First-principles data

r2SCAN+U run on monoclinic Fr2VOF4·H2O (space group C2/c, no. 15) finished: net magnetic moment μ = 0.1 μ_B/atom